Simulation summary

- zirconium thallium carbide [P63/mmc], r2SCAN-optimized geometry: PBEsol a-axis ρ₀λ figure of merit in the constant-mean-free-path approximation 16.0 ×10⁻¹⁶ Ω m², ρ₀λ product along c (constant mean free path approximation) 73.4 ×10⁻¹⁶ Ω m², product of bulk resistivity and electron mean free path ρ0λ (constant λ, conductivity averaged over directions) 21.7 ×10⁻¹⁶ Ω m²
- CH3CH2CH3 on Si-terminated tetragonal MoSi2(112): optB88-vdW//rev-vdW-DF2 (remark: the same calculation in rev-vdW-DF2 missed its lab check on binding energies) harmonic Gibbs free energy of adsorption at 10 Pa and 200 °C 0.68 eV, harmonic Gibbs free energy of adsorption at 10 Pa and 300 °C 0.89 eV, harmonic Gibbs free energy of adsorption at 10 Pa and 400 °C 1.09 eV
- clean Cu(111) surface, reaction CF3C2H4SH → C3H4F3S* + H* (by C-H scission), 0.88 nm² supercell: optB88-vdW//r2SCAN+rVV10 (remark: r2SCAN+rVV10 missed its lab check on barriers) reaction barrier from the adsorbed state 1.58 eV, transition-state level, with the zero of energy at the separated reactants 0.75 eV
- copper dialuminide [I4/mcm], N interstitial defect, P_N2 = 1 bar, solid solution only, compounds not considered: r²SCAN (remark: not checked against measurements; beyond the dilute limit, so only a formal value) log₁₀ ceq (dissolved N atoms per host atom, T = 100 °C) 14.7, log₁₀ ceq (dissolved N atoms per host atom, T = 400 °C) 5.9, log₁₀ ceq (dissolved N atoms per host atom, T = 800 °C) 1.9
- clean Mo(110) surface, surface Mo atom (bonded to 10 Mo, and to O of the adsorbate; 0.1 Å above the adsorbate-free surface's top heavy atom; one of 2 alike) beside reacted AlMe2(OiPr) (split into C4H10AlO (on Mo) and CH3 (on Mo)), adsorbed at a surface density of 0.89 × 10¹⁴ per cm²: RPBE ΔSCF on r2SCAN+rVV10 geometries (remark: its lab check passed, but had no case like this; other products may be lower) Mo 3d5/2 core-level binding energy relative to EF (calibrated against one experimental peak) 227.81 eV, Mo 3d5/2 core-level shift with respect to the substrate line -0.08 eV
- cristobalite-like germanium diselenide [I-42d], P interstitial defect: DD-RSH-CAM (remark: a lower state may be missing; this method missed its lab check on levels) ZPL of the conduction-band-to-defect transition (initial charge state 0) 1.54 eV, dFC (electron capture, initial charge state 0) 0.71 eV, average vibrational quantum for electron capture by a centre of charge 0 12 meV, lower limit of the Huang-Rhys parameter for electron capture at q = 0 59.2, classical energy barrier to non-radiative electron capture by the defect in charge state 0 0.24 eV, PL band maximum ħω_max for radiative capture of a CBM electron in charge state 0 0.82 eV
- clean Si(001)-2×1, with one Sn atom just under the site, reaction SiH2Cl2(g) → SiHCl2* + H* (dissociative adsorption) at the two atoms of one dimer (bare Si and bare Si), 2.36 nm² cell: RPBE//r2SCAN+rVV10 (remark: r2SCAN+rVV10 missed its lab check on barriers) energy barrier measured from the adsorbed state 0.18 eV, ΔE‡ measured from the infinitely separated reactants 0.37 eV, energy barrier of the reverse step 1.92 eV, overall activation energy, largest rise from any state to a later one 0.37 eV
- amorphous 3:1:1 indium-gallium-zinc oxide, In atom (bonded to 6 O; 3.69 Å from the defect) at an O vacancy holding two H (charge 0; as two H on metals; the missing O was bonded to 2 In and 2 Zn; nearest metals Zn at 1.9 Å, In at 2.2 Å, Zn at 2.5 Å, In at 2.5 Å and Zn at 3.0 Å): r²SCAN (remark: not checked against measurements; a learned potential made the glass; with the core hole its sign may differ) initial-state contribution to the In 1s binding energy shift from the average over In atoms in the defect-free film 0.09 eV, initial-state contribution to the In 1s binding energy shift, referenced to the same atom with no defect present 0.11 eV
- gas-phase dissociation Zr(MeCp)Me(OMe)⁻ → Zr(MeCp)Me + OCH3⁻: ωB97M-V//ωB97X-D3(BJ) (remark: not checked against measurements) energy change on dissociation at 0 K 3.83 eV
- amorphous InGaZnO4 of low density (4.75 g/cm³), O atom (bonded to 2 Ga and 1 Zn; 2.88 Å from the defect) at interstitial H (charge -1; as a hydroxyl; nearest metals Zn at 2.6 Å, Zn at 2.6 Å, In at 2.7 Å, Ga at 2.8 Å and Ga at 3.1 Å): r²SCAN (remark: not checked against measurements; a learned potential made the glass; metals trap two of the electrons, and in HSE06 such forms are almost never as stable as charge +1; without the cell's charged background, about 0.2 eV higher per unit of positive charge; with the core hole its sign may differ) initial-state contribution to the O 1s binding energy shift from the average over O atoms in the defect-free film -0.21 eV, initial-state contribution to the O 1s binding energy shift, referenced to the same atom with no defect present 0.07 eV
- an O vacancy near the interface of amorphous Al2O3 on bixbyite In2O3(001), 5.2 Å into the amorphous Al2O3 from interface 1, total charge 0, reaction: the O vacancy + H2 → 2 H on its cations: HSE06 (remark: one path at one site in one model; not checked against measurements) forward activation energy 0.80 eV, ETS − EFS 2.25 eV, reaction energy -1.45 eV
- amorphous 1:2:1 indium-gallium-zinc oxide, O atom (bonded to 1 In, 1 Ga and 1 Zn; 3.70 Å from the defect) at interstitial H (charge -1; as a hydroxyl; nearest metals Ga at 2.5 Å, Ga at 2.6 Å, Ga at 2.6 Å, In at 2.7 Å and Ga at 3.4 Å): r²SCAN (remark: such values missed their lab check; a learned potential made the glass; metals trap two of the electrons, and in HSE06 such forms are almost never as stable as charge +1; includes a lasting rearrangement of the glass) ¹⁷O quadrupolar coupling constant C_Q 6.46 MHz, EFG tensor asymmetry 0.17
- N(CH3)2 adlayer on Si-terminated C54-TiSi2(111), surface cell area 1.36 nm²: rev-vdW-DF2 (remark: the surface itself rearranges) WF at 5.9 per nm² 3.27 eV, average Bader charge per adsorbate at a coverage of 5.9 nm⁻² -0.76 e
- monoclinic (P21/c) ZrO2 with Ga on 12.5% of the cation sites and Ta on 12.5% of the cation sites, stress-free, one quasi-random Zr24Ga4Ta4O64 cell: LDA mean static dielectric constant at fixed strain 20.5, lowest principal static dielectric constant at constant strain 17.1, intermediate principal component of the static permittivity tensor (clamped) 21.3, largest eigenvalue of the static dielectric tensor at fixed strain 23.0
- amorphous TiO2 network, reaction Ti-O + HF → Ti-F + H-O of one molecule with one Ti-O bond, representative scissile bond of 2.17 Å, attacked Ti center 6-fold coordinated by O, departing O 3-fold by Ti, angled 102° and 112° from that bond: PBE0-D3(BJ) on r2SCAN+rVV10 geometries (remark: a learned potential made the glass; the molecule splits at another bond first; the attacked bond doesn't fully break) calculated Γ-point band gap of the product supercell 4.88 eV
- dissociative electron attachment to gas-phase InI yielding I⁻ and In: B2GP-PLYP-D3(BJ)//ωB97X-D3(BJ) (remark: not checked against measurements) thermodynamic threshold (T = 0 K) 0.40 eV
- diamond cubic silicon, N at a substitutional site, charge 0, spin 1/2, about C3v symmetry, nucleus: Si with 4 Si at 2.32 to 2.35 Å, 2.32 Å from the atom with the most spin, mean of 3 alike: HSE06 (remark: the isotropic part lacks core polarization) Si-29 contact hyperfine constant 9.15 MHz, anisotropic part b of the silicon-29 hyperfine interaction (where A∥ = a + 2b) -1.25 MHz
- surface reaction Ta(CH3C(CH2)(CH3)N)(ads) → Ta(ads) + CH3C(CH2)(CH3)N(ads) on TaSi2(10-12) (Si termination): rev-vdW-DF2 (remark: this method puts whole depositions too far uphill) surface reaction energy ΔE, each adsorbate in its own cell 0.36 eV
- bare TiN(100), C atom (bonded to 3 H and C; one of 2 alike) of intact adsorbed tricarbonyl(2,3-dimethylbutadiene)ruthenium, coverage 0.86 per nm²: r2SCAN on r2SCAN+rVV10 geometries (remark: the hole is probably overscreened in this small cell; a charge-transfer final state, so the main line may lie higher) Bader atomic charge q(C) in the core-hole final state, hole charge counted -1.10 e, number of electrons gained by the adsorbate on core-hole formation from Bader analysis, which overestimates the charge transfer 0.62
- gas-phase DEA channel B(NH2)3 + e⁻ → B(NH2)2⁻ + NH2: r2SCAN-D4//ωB97X-D3(BJ) (remark: not checked against measurements) thermodynamic threshold (T = 0 K) 5.14 eV
- the gas-phase dissociative ionization e⁻ + InCl(PH3) → InCl + PH3⁺ + 2 e⁻: ωB97M-V//ωB97X-D3(BJ) (remark: not checked against measurements) thermodynamic threshold (T = 0 K) 10.01 eV
- gas-phase dissociative electron attachment e⁻ + GaBr3(PMe3) → GaBr2(PMe3)⁻ + Br: PBE0-D3(BJ)//ωB97X-D3(BJ) (remark: not checked against measurements) thermodynamic threshold (T = 0 K) 1.63 eV
- perovskite SrTiO3 with 1 Mg_Ti and 2 Ta_Ti substitutions in 8 formula units, relaxed to zero stress, lowest-energy configuration sampled, SG P1: r2SCAN+rVV10 (remark: not checked against measurements; its symmetry isn't settled) calculated energy band gap 2.43 eV
- C [Fd-3m], O on C's site, charge -1, 1 unpaired electron, no free-carrier scattering, 1e20 defects/cm³: r2SCAN + T-matrix and Boltzmann transport (remark: this method missed its lab check on dopants that give free carriers; leaves out scattering by the defect's spin or reorientation; rough, as its spin state depends on the k-points) κL (300 K, boundary MFP 20 nm) 61.9 W m⁻¹ K⁻¹, κL (300 K, boundary MFP 100 nm) 162 W m⁻¹ K⁻¹, κL (300 K, boundary MFP 1000 nm) 323 W m⁻¹ K⁻¹
- pristine α-Al2O3(0001), surface Al atom (bonded to 3 O, and to C and Zn of the adsorbate; 0.3 Å above the adsorbate-free surface's top heavy atom) beside intact adsorbed ZnEt2, adsorbed at a surface density of 0.73 × 10¹⁴ per cm²: HSE06 ΔSCF on r2SCAN+rVV10 geometries (remark: its lab check passed, but had no case like this; its calibration, in a metal, may not carry over; at best metastable, as a reacted form is lower) Al 2p3/2 XPS peak position on a binding-energy scale zeroed at the adsorbate-free surface's vacuum level and calibrated with one measured line 78.77 eV
- amorphous 2:1:2 indium-gallium-zinc oxide, O atom (bonded to 2 In and 1 Zn at 2.06 to 2.12 Å), quenched, defect-free, sample ID 1: HSE06 on r2SCAN geometries (remark: such values missed their lab check; a learned potential made the glass) ¹⁷O quadrupolar coupling constant C_Q -3.24 MHz
- CH3 adsorbed on the clean Si-Co-Si-terminated CoSi2(111) surface, undissociated, 0.91 molecules/nm²: r2SCAN+rVV10 (remark: not checked against measurements) binding energy to the surface (negative if bound) -2.39 eV
- zinc-blende indium phosphide, substitutional N impurity at the P site, Td configuration in charge state 0: RPBE at r2SCAN's lattice average distance between the defect N and its 4 neighbouring In atoms in a supercell of 64 lattice sites sampled at a single k-point 2.267 Å
- amorphous HfO2, reaction Hf-O + H2 → Hf-H + H-O of one molecule with one Hf-O bond, at one 2 Å bond picked as typical, with the attacked Hf bonded to 5 O, and the leaving O to 4 Hf at angles of 102°, 108° and 123° to the bond: rev-vdW-DF2 on r2SCAN+rVV10 geometries (remark: not checked against measurements; a learned potential made the glass; other bonds change too; the search is unsure in glasses with a metal) energy of the unreacted molecule adjacent to the bond vs. the isolated molecule and guest-free glass 1.31 eV
- As substituting for N in free-standing single-layer h-BN: rev-vdW-DF2 stable charge state at midgap Fermi level 0.00 e
- gaseous SnMeCl2, name: dichloro(methyl)tin: r2SCAN-D4//ωB97X-D3(BJ) (remark: not checked against measurements) IP_vert 8.70 eV, adiabatic ionization energy (AIE) 7.88 eV, vertical EA 2.28 eV, electron affinity (adiabatic) 3.00 eV, VDE (anion) 3.35 eV
- a-GaZnO (Ga:Zn = 5:1), O atom (bonded to 2 Ga and 1 Zn; 3.89 Å from the defect) at interstitial H (charge -1; as a hydroxyl; nearest metals Ga at 2.4 Å, Ga at 2.6 Å, Ga at 2.6 Å, Ga at 2.8 Å and Zn at 2.8 Å): HSE06 on r2SCAN geometries (remark: such values missed their lab check; a learned potential made the glass; it may ionize in a larger cell; metals trap two of the electrons, and in HSE06 such forms are almost never as stable as charge +1; includes a lasting rearrangement of the glass) ¹⁷O quadrupolar coupling constant C_Q 5.66 MHz